| Formula | Symmetry | System | Theory | Remark | Result |
|---|---|---|---|---|---|
| CrMoN2 | No. 164 | P-3m1 order with 62% unlike pairs | DFT (PBEsol) | doubtful: the cells may differ in a second way, such as a distortion that only some of them made, so their differences needn't come from the stated change | ρ_calc 8.209 g cm⁻³; mean nearest-neighbour (NN) spacing 2.063 angstrom; lattice parameter along the a axis 5.527 angstrom; unit cell dimension c 5.382 angstrom |
| ScAlN2 | No. 156 | on the lattice of GaAlN2 | DFT (PBE) | - | minimum optical phonon frequency ω_min at the Γ point (imaginary modes negative) 178.8 cm-1; direction-averaged optical dielectric constant 5.844; directionally averaged long-wavelength refractive index 2.417; linear birefringence (e-ray index minus o-ray index) -0.037 |